DFT results

| Formula | Symmetry | System | Theory | Remark | Result |
|---|---|---|---|---|---|
| AuAg12Sn3 | Amm2 | Sn(Ag)× center (site 6 of 7), 32-site supercell | DFT (r2SCAN) | - | density of states N(E) averaged over approximately EF ± 0.4 eV 0.268 states/eV per atom |
| ScCu4Al | F-43m | - | MS-PBEl | - | density of states N(E) averaged over approximately EF ± 0.4 eV 0.256 states/eV per atom |
| Co2Ga3 | P-3m1 | - | r2SCAN+SOC | - | density of states N(E) averaged over approximately EF ± 0.4 eV 0.745 states/eV per atom |
| 6R-TaS2 | R3m | Nb substituting for Ta (site 2 of 2), 12.5% Nb | HSE06+D3(BJ) | doubtful: the cells may differ in a second way, such as a distortion that only some of them made, so their differences needn't come from the stated change | density of states N(E) averaged over approximately EF ± 0.4 eV 0.360 states/eV per atom |
| ZrTi4NbN6 | P3m1 | neutral N vacancy (site 4 of 6), 48-atom cell | r2SCAN+D3(BJ) | doubtful: the cells may differ in a second way, such as a distortion that only some of them made, so their differences needn't come from the stated change | density of states N(E) averaged over approximately EF ± 0.4 eV 0.390 states/eV per atom |
| Mn2Fe3Co4Ni3 | Cm | - | SOGGA | doubtful | density of states N(E) averaged over approximately EF ± 0.4 eV 1.358 states/eV per atom; spin polarisation near the Fermi level -12.36 %; largest local magnetic moment (spin contribution) 2.272 μB |
| Nb3Pd2 | I4/mmm | neutral B interstitial, 25-atom cell | hybrid DFT (HSE06) | - | density of states N(E) averaged over approximately EF ± 0.4 eV 0.557 states/eV per atom |
| GeSi7 | R-3m | B(Si) center (next to 6 Si), site fraction 1/28 | hybrid DFT (HSE06) | - | density of states N(E) averaged over approximately EF ± 0.4 eV 0.383 states/eV per atom |
| HfZr2Pd | P4/mmm | - | HISS | - | density of states N(E) averaged over approximately EF ± 0.4 eV 0.799 states/eV per atom |
| MnAlB | C2/m | - | DFT (PBEsol) | - | density of states N(E) averaged over approximately EF ± 0.4 eV 0.333 states/eV per atom |
| RhCr3S6 | R-3 | - | OFR2 | - | density of states N(E) averaged over approximately EF ± 0.4 eV 0.320 states/eV per atom; spin polarisation near the Fermi level 39.70 %; largest local magnetic moment (spin contribution) 2.674 μB |
| MnCo3Al4 | P4/mmm | - | DFT (PBEsol) | - | density of states N(E) averaged over approximately EF ± 0.4 eV 0.521 states/eV per atom; spin polarisation near the Fermi level -16.56 %; largest local magnetic moment (spin contribution) 1.958 μB |
| InNiSn | F-43m | Cu(Ni) center, site fraction 1/8 | r2SCAN+rVV10 | - | density of states N(E) averaged over approximately EF ± 0.4 eV 0.344 states/eV per atom |
| Sr5Au2Sn5 | C2/m | V(Sr)× center (next to 1 Au, 8 Sn and 5 Sr), 36-site supercell | rev-vdW-DF2 | - | density of states N(E) averaged over approximately EF ± 0.4 eV 0.598 states/eV per atom |
| LaNiAl | P2_1/c | - | DFT (r2SCAN) | - | density of states N(E) averaged over approximately EF ± 0.4 eV 0.520 states/eV per atom |
| Ti | C2/m | Hf(Ti) center (site 1 of 2), site fraction 1/36 | r2SCAN+SOC | - | density of states N(E) averaged over approximately EF ± 0.4 eV 1.265 states/eV per atom |